Calculated properties

rhombohedral Mg₉SrY₂ [R3̄m, #166], neutral Mg on the Y site, 48-atom simulation cell by DFT-r2SCAN → DOS near EF (about ±0.4 eV) 0.700 states/eV per atom
rhombohedral HgMgS₂ [R3̄m, #166] by DFT-r2SCAN → atomic volume 24.1 Å³/atom
hexagonal Fe₆Ge₂Si(101̄0) surface [P6̄2m, #189], 16.7-Å-thick slab by DFT-PBEsol → avg. NN distance rNN 2.350 Å, film thickness t from the outermost nuclear positions 15.34 Å, minimum distance between any two atoms 2.253 Å
AlAs₂Zr₆, (101̄0)-oriented film, slab thickness of about 13 Å, indexed in the ordered cell, Zr atoms nearest the surface replaced with Ti by DFT-HSE06 → calculated electronic band gap 0.00 eV
monoclinic CGeSiSn [Cm, #8], Ga-on-Si substitution (site 3 of 3), 16.7% Ga substitution by DFT-r2SCAN → DOS near EF (about ±0.4 eV) 0.124 states/eV per atom
trigonal In₂N₆Sc₃Y [P3m1, #156] by DSH → calculated largest energy gap near the Fermi level 1.781 eV, calculated electronic gap between occupied and empty levels 1.781 eV
monoclinic C₈Si₅W₃ [Cm, #8], neutral Si on the C site (site 4 of 8), 32-atom simulation cell by optPBE-vdW → DOS near EF (about ±0.4 eV) 0.229 states/eV per atom
tetragonal InScSr [P4/nmm, #129] by r2SCAN+SOC → DOS near EF (about ±0.2 eV) 0.351 states/eV per atom
orthorhombic Na₃NbS₂Se₂ [Fmm2, #42], neutral Se on the Nb site, 32-atom simulation cell by DFT (LDA) → net spin magnetisation per cell 0.929 Bohr magnetons, maximum site-projected spin moment 0.281 Bohr magnetons
InGa5Te4S2 [Cm], sheet, 1 layer by BEEF-vdW (remark: doubtful) → EA 4.05 eV
TlCoB2O6 [R-3], neutral Co-on-B antisite, 30-atom cell, from the pure elements by r2SCAN+rVV10 (remark: doubtful: it includes the strain energy of another functional's geometry) → formation energy 3.60 eV
rhombohedral Cd₄Se₂Te₃Zn [R3m, #160] by HSE12 → calculated lowest direct bandgap 1.437 eV
monoclinic Br₆K₂Ru(110) surface [C2/m, #12], 11.7-Å-thick slab by PBEsol+DMFT → largest local d moment surviving at long times in the paramagnet 1.763 Bohr magnetons, largest equal-time local magnetic moment of any d shell 2.151 Bohr magnetons
LaPd2GeSb [P4/nmm], (110) surface, 8.9 Å film by DFT-HSE06 → DOS near EF (about ±0.2 eV) 0.443 states/eV per atom
tetragonal AlFeGe(001) surface [P4/nmm, #129], 21.9-Å-thick slab by r2SCAN+rVV10 → work function Φ 4.11 eV
orthorhombic SeTi₃ [Cmcm, #63] by MACE-MPA-0 (machine-learned potential) → atomic volume 16.4 Å³/atom
cubic AlH₆LiRb₂(110) surface [Fm3̄m, #225], 11.3-Å-thick slab by DFT (LDA) → EA 2.17 eV
orthorhombic Ag₃Al₂Au₈(010) surface [Cmmm, #65], 14.9-Å-thick slab by MACE-MPA-0 (machine-learned potential) → E_surf 0.94 J m-2
orthorhombic Ag₄CuLi [Amm2, #38] by PET-MAD-S 1.6 (machine-learned potential) → bulk modulus K 81 GPa
hexagonal CaY₃(101̄0) surface [P6₃/mmc, #194], 12.6-Å-thick slab by DFT-r2SCAN → avg. NN distance rNN 3.548 Å, film thickness t from the outermost nuclear positions 10.94 Å, minimum distance between any two atoms 3.483 Å
rhombohedral CoPt₃ [R3̄m, #166] by DFT-r2SCAN → cell length a 2.728 Å, unit-cell parameter c 26.86 Å, ρ_calc 18.53 g/cm³, avg. NN distance rNN 2.633 Å, minimum distance between any two atoms 2.601 Å
orthorhombic AuCu [Pmma, #51], Cd-on-Au substitution, 1 out of 16 by AM05 (remark: doubtful: it includes the strain energy of another functional's geometry) → substitutional energy 0.05 eV
orthorhombic AuPd₈Sn₂ [Immm, #71], neutral missing Pd atom (next to 1 Au, 8 Pd and 3 Sn), 33-atom supercell, referenced to the pure elements by DFT-HSE06 (remark: doubtful: it includes the strain energy of another functional's geometry) → formation energy 1.28 eV
Y8PtSe3S4 [R-3m] by DFT-HSE06 → DOS near EF (about ±0.4 eV) 0.385 states/eV per atom
Zn8S3Te5 [Pm], neutral Zn vacancy (site 7 of 8), 32-atom cell, from the pure elements by DFT-HSE06 (remark: doubtful: it includes the strain energy of another functional's geometry) → formation energy 3.13 eV
monoclinic As₂CsF₈K [C2, #5] by PBEsol+D3(BJ) → enthalpy of formation -2.41 eV/atom
MgLaRhSi2 [I-4m2], (100) surface, 6.2 Å film by DFT-PBEsol → E_surf 1.57 J m-2
cubic BaSiSr [F4̄3m, #216], neutral missing Si atom, 24-atom supercell, referenced to the pure elements by DFT-PBEsol → formation energy 1.23 eV
monoclinic Al₂Cu₃Mo [C2, #5] by DFT-PBEsol → average bond length from Al to its 12 closest atoms 2.659 Å, average bond length from Cu to its 12 closest atoms 2.661 Å
trigonal GeNi₃PdSi [P3m1, #156], Pt-on-Pd substitution, 1 out of 6 by r2SCAN+rVV10 → DOS near EF (about ±0.4 eV) 0.480 states/eV per atom
tetragonal AsPt₅Y [P4/mmm, #123] by DFT-r2SCAN → cell length a 4.077 Å, unit-cell parameter c 7.168 Å
monoclinic CdHg₂S₃ [Cc, #9] by Stillinger-Weber (force field) → bulk modulus K 66 GPa